Calculated properties

compound; space group; method; result
tetragonal Cu₂BaSb₂; No. 129; r2SCAN meta-GGA; "interband ε2 at 0.5 eV 39; interband ε2 at 0.75 eV 21; interband ε2 at 1 eV 12; interband ε2 at 1.25 eV 5.9; interband ε2 at 1.5 eV 4.7; interband ε2 at 2 eV 7.7"
tetragonal AlGaV₄; No. 123; r2SCAN meta-GGA; "interband ε2 at 3 eV 23; interband ε2 at 5 eV 8.6"
orthorhombic SnGa₂Ca₂; No. 65; r2SCAN meta-GGA; "interband ε2 at 3 eV 12; interband ε2 at 5 eV 5.5"
orthorhombic Y₃CaS₄; No. 47; r2SCAN meta-GGA; "interband ε2 at 0.5 eV 2.1; interband ε2 at 0.75 eV 23; interband ε2 at 1 eV 27; interband ε2 at 1.25 eV 9.1; interband ε2 at 1.5 eV 4.8; interband ε2 at 2 eV 1.9"